Calculated properties

formula & symmetry & system & experiment & functional & remark & result \\
\hline
TiTaBi2 & P4mm & - & - & r²SCAN & - & electron-phonon resistivity at 300 K 15.7 uOhm cm \\
ZnAs2 & Pna2_1 & start: r²SCAN & ZnAs2 (P21/c): band gap 0.92 eV & G0W0@r2SCAN & - & minimum direct G0W0 band gap (r2SCAN starting point) 1.96 eV; r2SCAN-based G0W0 direct–fundamental gap difference 0.18 eV \\
Ag2ZnGeTe4 & I-4 & temperature: 300 & - & r2SCAN+rVV10 & - & c-axis κ_lat at 300 K from first-principles Boltzmann transport (r²SCAN) 1.19 W/mK \\
K2HgSiO4 & I-4 & - & - & r²SCAN & - & ΔH_f -1.96 eV per atom \\
W2PN & P-6m2 & - & - & r²SCAN & - & ΔH_f -0.18 eV per atom \\
AlSbO4 & Cmmm & temperature: 300, grain: 20 & - & r²SCAN & - & c-axis κ_lat at 300 K from first-principles Boltzmann transport (r²SCAN) 58.00 W/mK \\
Pb4MgSe5 & C2/m & temperature: 600, bands: hse06, doping: 19 & - & r2SCAN's bands fitted to HSE06's (with spin-orbit coupling) & - & HSE06+SOC band gap of the bands used (negative for band overlap) 0.54 eV \\
CrRh3O6 & Pc & - & - & r²SCAN & without scattering by spins & lattice thermal conductivity along the a axis at 300 K from the Boltzmann transport equation with r2SCAN 46.16 W/mK; r2SCAN lattice thermal conductivity κ_L in the b direction at 300 K from the phonon Boltzmann equation 53.09 W/mK; c-axis κ_lat at 300 K from first-principles Boltzmann transport (r²SCAN) 56.05 W/mK; average lattice thermal conductivity κ_L at 300 K without isotope scattering (Boltzmann transport equation, r2SCAN) 51.81 W/mK; lattice contribution to the thermal conductivity at 300 K, maximized over direction (Boltzmann equation, r2SCAN functional) 56.10 W/mK \\
Rb4O & I4/mmm & - & - & r2SCAN+rVV10 & - & total magnetic moment per atom 0.00 μB per atom \\
Er15Ga2Si14 & Pmma & - & - & r2SCAN+rVV10 & - & ΔH_f -0.90 eV per atom \\
alpha-Bi2O3 (010) & P2_1/c & - & - & r2SCAN+rVV10 & - & surface energy σ 0.48 J/m² \\
SrTaS3 & Pnma & - & - & r²SCAN & - & total magnetic moment per atom 0.00 μB per atom \\